Calculated properties

Task: estimate the r2SCAN+U result for monoclinic nickel gold fluoride (NiAuF$_5$) (C2/c).
Answer: mean Ni Bader volume 9.3 Å^3, mean Au Bader volume 17.4 Å^3 and mean F Bader volume 12.9 Å^3

Task: estimate the r2SCAN+rVV10 result for monoclinic F2 I1 Sn1 Tl1 (P2$_1$/m).
Answer: mean Tl Bader volume 29.3 Å^3, mean Sn Bader volume 25.0 Å^3, mean I Bader volume 47.1 Å^3 and mean F Bader volume 15.0 Å^3

Q: What does r2SCAN meta-GGA give for orthorhombic CaSc$_5$Au$_6$ intermetallic (Immm)?
A: The mean Ca Bader volume is 12.8 Å^3, the mean Sc Bader volume is 11.2 Å^3 and the mean Au Bader volume is 28.4 Å^3.

Task: estimate the r2SCAN meta-GGA result for NiIr5 (Cmmm).
Answer: mean Ni Bader volume 9.6 Å^3 and mean Ir Bader volume 14.6 Å^3

Q: What does r2SCAN meta-GGA give for tetragonal platinum germanide (Pt$_2$Ge) (P4/nmm)?
A: The mean Pt Bader volume is 17.9 Å^3 and the mean Ge Bader volume is 11.8 Å^3.

Task: estimate the r2SCAN meta-GGA result for MnNi6Cu5 (P2/m).
Answer: mean Mn Bader volume 10.2 Å^3, mean Ni Bader volume 11.3 Å^3 and mean Cu Bader volume 11.0 Å^3

Task: estimate the r2SCAN+rVV10 result for monoclinic rubidium sodium americium chloride (Rb$_2$NaAmCl$_6$) (C2/m).
Answer: mean Rb Bader volume 29.7 Å^3, mean Na Bader volume 8.7 Å^3, mean Am Bader volume 19.4 Å^3 and mean Cl Bader volume 35.1 Å^3

Task: estimate the r2SCAN meta-GGA result for CsC10 (Im-3).
Answer: mean Cs Bader volume 36.6 Å^3 and mean C Bader volume 10.0 Å^3

Task: estimate the r2SCAN meta-GGA result for Ti2Rh5As (Pbam).
Answer: mean Ti Bader volume 8.9 Å^3, mean Rh Bader volume 16.0 Å^3 and mean As Bader volume 14.2 Å^3

Task: estimate the r2SCAN+rVV10 result for trigonal As2 Pb2 S6 Sn1 (P$\bar{3}$).
Answer: mean Pb Bader volume 24.7 Å^3, mean Sn Bader volume 22.3 Å^3, mean As Bader volume 20.4 Å^3 and mean S Bader volume 28.1 Å^3

Q: What does r2SCAN meta-GGA give for tetragonal IrPd$_2$In$_4$ intermetallic (I4/mmm)?
A: The mean Ir Bader volume is 22.3 Å^3, the mean Pd Bader volume is 19.4 Å^3 and the mean In Bader volume is 18.3 Å^3.

Task: estimate the r2SCAN+rVV10 result for cubic francium thallium gallium chloride (Fr$_2$TlGaCl$_6$) (Fm$\bar{3}$m).
Answer: mean Fr Bader volume 43.3 Å^3, mean Tl Bader volume 28.2 Å^3, mean Ga Bader volume 9.1 Å^3 and mean Cl Bader volume 31.1 Å^3

Task: estimate the r2SCAN meta-GGA result for Sc3Ga5O12 (Ia-3d).
Answer: mean Sc Bader volume 8.7 Å^3, mean Ga Bader volume 7.8 Å^3 and mean O Bader volume 12.3 Å^3

Q: What does r2SCAN meta-GGA give for hexagonal Hf$_3$Ti$_3$Sn intermetallic (P6$_3$/m)?
A: The mean Hf Bader volume is 22.7 Å^3, the mean Ti Bader volume is 14.8 Å^3 and the mean Sn Bader volume is 27.2 Å^3.

Task: estimate the r2SCAN+rVV10 result for Ca5Si2Te2 (Cmce).
Answer: mean Ca Bader volume 15.0 Å^3, mean Si Bader volume 38.7 Å^3 and mean Te Bader volume 47.5 Å^3

Q: What does r2SCAN meta-GGA give for zeta-MnZn$_{13}$?
A: The mean Mn Bader volume is 12.0 Å^3 and the mean Zn Bader volume is 14.6 Å^3.

Q: What does r2SCAN meta-GGA give for orthorhombic Zr$_3$N$_4$?
A: The mean Zr Bader volume is 10.8 Å^3 and the mean N Bader volume is 13.6 Å^3.

Q: What does r2SCAN meta-GGA give for tetragonal Ni$_4$Rh$_4$Zn intermetallic (I4/mmm)?
A: The mean Ni Bader volume is 10.9 Å^3, the mean Rh Bader volume is 14.7 Å^3 and the mean Zn Bader volume is 10.5 Å^3.

Q: What does r2SCAN meta-GGA give for tetragonal strontium palladium gold germanide (Sr$_2$PdAu$_3$Ge$_4$) (P$\bar{4}$m2)?
A: The mean Sr Bader volume is 18.7 Å^3, the mean Pd Bader volume is 21.3 Å^3, the mean Au Bader volume is 25.5 Å^3 and the mean Ge Bader volume is 19.0 Å^3.

Q: What does r2SCAN meta-GGA give for orthorhombic-I ZrO2 (Pbca)?
A: The mean Zr Bader volume is 10.0 Å^3 and the mean O Bader volume is 12.7 Å^3.

Q: What does r2SCAN+rVV10 give for monoclinic cesium rubidium gold arsenide (CsRbAuAs) (P2$_1$/m)?
A: The mean Cs Bader volume is 37.1 Å^3, the mean Rb Bader volume is 29.0 Å^3, the mean Au Bader volume is 31.7 Å^3 and the mean As Bader volume is 37.0 Å^3.

Task: estimate the r2SCAN meta-GGA result for orthorhombic Cl1 Cs1 F2 (Pnnm).
Answer: mean Cs Bader volume 36.7 Å^3, mean Cl Bader volume 28.4 Å^3 and mean F Bader volume 16.8 Å^3

Q: What does r2SCAN meta-GGA give for ScHfIrZn (F-43m)?
A: The mean Sc Bader volume is 10.3 Å^3, the mean Hf Bader volume is 14.2 Å^3, the mean Ir Bader volume is 28.3 Å^3 and the mean Zn Bader volume is 17.1 Å^3.

Task: estimate the r2SCAN+rVV10 result for tetragonal At4 Cs5 H1 (I4).
Answer: mean Cs Bader volume 43.4 Å^3, mean H Bader volume 27.0 Å^3 and mean At Bader volume 69.2 Å^3

Q: What does r2SCAN meta-GGA give for orthorhombic Pt$_5$AuZn$_2$ intermetallic (Pbam)?
A: The mean Pt Bader volume is 16.8 Å^3, the mean Au Bader volume is 16.8 Å^3 and the mean Zn Bader volume is 10.0 Å^3.

Q: What does r2SCAN+rVV10 give for orthorhombic Hf1 K2 S2 Se1 (Cmcm)?
A: The mean K Bader volume is 22.5 Å^3, the mean Hf Bader volume is 13.9 Å^3, the mean Se Bader volume is 47.2 Å^3 and the mean S Bader volume is 33.2 Å^3.

Q: What does r2SCAN+rVV10 give for tetragonal strontium lanthanum selenide (SrLa$_2$Se$_4$) (I$\bar{4}$2d)?
A: The mean Sr Bader volume is 18.4 Å^3, the mean La Bader volume is 21.6 Å^3 and the mean Se Bader volume is 32.0 Å^3.

Q: What does r2SCAN meta-GGA give for cubic TaMnFeCo intermetallic (F$\bar{4}$3m)?
A: The mean Ta Bader volume is 13.8 Å^3, the mean Mn Bader volume is 11.3 Å^3, the mean Fe Bader volume is 13.2 Å^3 and the mean Co Bader volume is 13.4 Å^3.

Task: estimate the r2SCAN meta-GGA result for orthorhombic Sr$_2$AgSn$_3$ intermetallic (Pmm2).
Answer: mean Sr Bader volume 21.8 Å^3, mean Ag Bader volume 30.2 Å^3 and mean Sn Bader volume 37.5 Å^3

Q: What does r2SCAN meta-GGA give for Sc8C3O4N (R-3m)?
A: The mean Sc Bader volume is 9.1 Å^3, the mean C Bader volume is 15.8 Å^3, the mean O Bader volume is 13.3 Å^3 and the mean N Bader volume is 14.3 Å^3.

Task: estimate the r2SCAN meta-GGA result for monoclinic cobalt platinum germanide (CoPtGe) (P2$_1$/m).
Answer: mean Co Bader volume 10.6 Å^3, mean Pt Bader volume 18.3 Å^3 and mean Ge Bader volume 12.6 Å^3

Task: estimate the r2SCAN meta-GGA result for InTa2S4 (Imm2).
Answer: mean In Bader volume 28.7 Å^3, mean Ta Bader volume 13.0 Å^3 and mean S Bader volume 23.9 Å^3